DFT results

Task: estimate the HSE06 result for Mg2Cd4ZnS7 (R-3m).
Answer: computed minimum direct energy gap 1.587 eV